DFT results

* B1 ScN, ε_[111] = +3%, uniaxial: PBEsol lowest optical-branch frequency at the BZ center (negative for an imaginary mode) 279.5 1/cm
* ordered Ga0.25Al0.75P0.25As0.75 in Cm: r²SCAN lowest optical-branch frequency at the BZ center (negative for an imaginary mode) 74.83 1/cm, average high-frequency dielectric constant 8.631, directionally averaged long-wavelength refractive index 2.938